First-principles data

Task: estimate the r2SCAN + transition-state theory result for H interstitial in amorphous In-Ga-Zn-O (In:Ga:Zn = 5:1:3) (168-atom supercell, sample 5) (remark: a learned potential made the glass; the activation energy is too high, to judge by measurements).
Answer: activation energy of the defect's diffusivity (charge +1, 100 to 400 °C) 1.65 eV and log10 of the diffusivity's Arrhenius prefactor in cm²/s (charge +1, 100 to 400 °C) 0.1

Task: estimate the r2SCAN + transition-state theory result for H interstitial in amorphous In-Ga-Zn-O (In:Ga:Zn = 1:3:6) (154-atom supercell, sample 8) (remark: a learned potential made the glass; the activation energy is too high, to judge by measurements).
Answer: activation energy of the defect's diffusivity (charge +1, 100 to 400 °C) 1.20 eV and log10 of the diffusivity's Arrhenius prefactor in cm²/s (charge +1, 100 to 400 °C) -1.0

Task: estimate the DD-PBE0 + transition-state theory with r2SCAN prefactors result for H interstitial in amorphous In-Ga-Zn-O (In:Ga:Zn = 3:2:1) (174-atom supercell, sample 7) (remark: a learned potential made the glass; the activation energy is too high, to judge by measurements).
Answer: activation energy of the defect's diffusivity (charge +1, 100 to 400 °C) 1.37 eV and log10 of the diffusivity's Arrhenius prefactor in cm²/s (charge +1, 100 to 400 °C) -0.7

Q: What does HSE06 (relaxed in HSE06) + transition-state theory with r2SCAN prefactors give for an O vacancy in amorphous Ga2O3 (180-atom sample no. 4) (remark: a learned potential made the glass; not checked against measurements; corrected for the glass's own relaxation; a lower path may be missing)?
A: The activation energy of the defect's diffusivity (charge +2, 100 to 400 °C) is 1.48 eV and the log10 of the diffusivity's Arrhenius prefactor in cm²/s (charge +2, 100 to 400 °C) is -1.8.

Q: What does HISS + transition-state theory with r2SCAN prefactors give for interstitial H in amorphous In-Ga-Zn oxide (In:Ga:Zn = 1:1:2) (mean over samples) (remark: a learned potential made the glass; the activation energy is too high, to judge by measurements)?
A: The activation energy of the defect's diffusivity (charge +1, 100 to 400 °C) is 1.25 eV.

Task: estimate the DD-PBE0 + transition-state theory with r2SCAN prefactors result for hydrogen interstitial defect in a-In-Ga-O, In/Ga = 1/5 (180-atom supercell, sample 8) (remark: a learned potential made the glass; the activation energy is too high, to judge by measurements).
Answer: activation energy of the defect's diffusivity (charge +1, 100 to 400 °C) 1.29 eV and log10 of the diffusivity's Arrhenius prefactor in cm²/s (charge +1, 100 to 400 °C) -0.6

Task: estimate the r2SCAN + transition-state theory result for V_O in a-In-Ga-O (In:Ga = 2:1) (180-atom supercell, sample 7) (remark: a learned potential made the glass; not checked against measurements; corrected for the glass's own relaxation).
Answer: activation energy of the defect's diffusivity (charge +2, 100 to 400 °C) 1.20 eV and log10 of the diffusivity's Arrhenius prefactor in cm²/s (charge +2, 100 to 400 °C) -1.3

Task: estimate the HISS + transition-state theory with r2SCAN prefactors result for V_O in a-In-Zn-O (In:Zn = 5:1) (174-atom supercell, sample 4) (remark: a learned potential made the glass; not checked against measurements; corrected for the glass's own relaxation).
Answer: activation energy of the defect's diffusivity (charge +2, 100 to 400 °C) 1.71 eV and log10 of the diffusivity's Arrhenius prefactor in cm²/s (charge +2, 100 to 400 °C) -0.1

Q: What does HSE06 (relaxed in HSE06) + transition-state theory with r2SCAN prefactors give for V_O in a-In-Zn-O (In:Zn = 1:2) (156-atom supercell, sample 6) (remark: a learned potential made the glass; not checked against measurements; the highest saddle's energy is only estimated)?
A: The activation energy of the defect's diffusivity (charge +2, 100 to 400 °C) is 1.26 eV and the log10 of the diffusivity's Arrhenius prefactor in cm²/s (charge +2, 100 to 400 °C) is -0.6.

Q: What does HSE06 + transition-state theory with r2SCAN prefactors give for interstitial H in amorphous In-Ga-Zn oxide (In:Ga:Zn = 10:1:1) (177-atom sample no. 7) (remark: a learned potential made the glass; the activation energy is too high, to judge by measurements)?
A: The activation energy of the defect's diffusivity (charge +1, 100 to 400 °C) is 1.33 eV and the log10 of the diffusivity's Arrhenius prefactor in cm²/s (charge +1, 100 to 400 °C) is -0.4.

Q: What does HSE06 (relaxed in HSE06) + transition-state theory with r2SCAN prefactors give for V_O in a-In-Zn-O (In:Zn = 1:5) (150-atom supercell, sample 6) (remark: a learned potential made the glass; not checked against measurements)?
A: The activation energy of the defect's diffusivity (charge +2, 100 to 400 °C) is 1.06 eV and the log10 of the diffusivity's Arrhenius prefactor in cm²/s (charge +2, 100 to 400 °C) is -2.1.

Q: What does HISS + transition-state theory with r2SCAN prefactors give for interstitial H in amorphous In-Ga-Zn oxide (In:Ga:Zn = 2:2:1) (mean over samples) (remark: a learned potential made the glass; the activation energy is too high, to judge by measurements)?
A: The activation energy of the defect's diffusivity (charge +1, 100 to 400 °C) is 1.40 eV.